cubic indium monoarsenide (F-43m), [111] tensile deformation with full transverse and shear relaxation / r2SCAN / bond distance r_In–As (bond with the largest elongation, ε_tensile = 12.5%): 2.889 Å / bond distance r_In–As (bond with the largest elongation, ε_tensile = 15%): 2.974 Å / bond distance r_In–As (bond with the largest elongation, ε_tensile = 16.4%): 3.031 Å / bond distance r_In–As (bond with the largest elongation, ε_tensile = 17.5%): 3.076 Å / bond distance r_In–As (bond with the largest elongation, ε_tensile = 18.8%): 3.141 Å / bond distance r_In–As (bond with the largest elongation, ε_tensile = 20%): 3.207 Å